Computed values

When CoMgO$_2$ (Pc) is calculated with PBEsol, the largest atomic spin magnetic moment is 2.113 μB.